Simulation summary

PBEsol predicts that Cs4OBrI [I4mm] has a m_e* of 0.37 m0.

HSE06 gives Sr2Bi2O7 [Imma] (-0.8% uniaxial strain along [001]) a volume per atom of 15 A^3/atom.

PBEsol gives Y4RuCu3 [P4/mmm] a bulk modulus B of 86 GPa.

HSE06 gives tin carbide (SnC) [Cm] a computed E_g of 0.0 eV.

HSE06 predicts that Hf2V3Pt [R-3m] (-1.5% uniaxial strain along [0001]) has a density of states within about 0.2 eV of the Fermi energy of 0.654 states/eV per atom, a strain energy per atom of 3.055 meV/atom and a uniaxial stress (tension positive) of -3.830 GPa.

HSE06 gives K2BiO3F [I4mm] (on the lattice of K2NbO3F) a computed E_g (direct) of 2.119 eV.

GW (G0W0 from r2SCAN) gives LaAlTe2 [Pm] (-3.6% uniaxial strain along [001], other dimensions held) a computed E_g (direct) of 0.742 eV.

HSE06 gives CsYS2 [P63/mmc] a computed E_g of 3.2 eV.